Crystal  Symmetry  System  Method  Remark  Result
(010) orthorhombic Ni5Ge surface  No. 65  film thickness 20.7 Å  r²SCAN  doubtful  workfunction 4.88 eV
orthorhombic LaPtAuAl5  No. 44  Sr_La center, 1 out of 4  MS0  doubtful: it includes the strain energy of another functional's geometry  substitution energy 0.67 eV